Calculated properties

At the r2SCAN level, Ga substituting for Ge in SrPd2Ge2 (I4/mmm) (1 in 10) shows a cell length a of 4.391 Å, a c of 10.35 Å, an average bond length at the dopant site (5 nearest neighbors) of 2.577 Å and a change in average atomic volume of 0.152 %.
At the PBE level, Sn substituting for In in InAlAsSb (R3m) (1 in 7) shows a cell length a of 4.412 Å, a c of 21.46 Å, an average bond length at the dopant site (4 nearest neighbors) of 2.791 Å and a change in average atomic volume of 0.992 %.
At the r2SCAN level, Si at the N position (site 7 of 8) in YSc5In2N8 (R3m, rhombohedral) (1 in 24) shows a cell length a of 3.291 Å, a c of 64.54 Å, an average bond length at the dopant site (6 nearest neighbors) of 2.585 Å and a change in average atomic volume of 3.955 %.
At the rev-vdW-DF2 level, P substituting for Se in WTiSe2Te2 (P-6m2) (12.5% P) shows a cell length a of 3.430 Å, a c of 13.55 Å, an average bond length at the dopant site (3 nearest neighbors) of 2.453 Å and a change in average atomic volume of -1.737 %.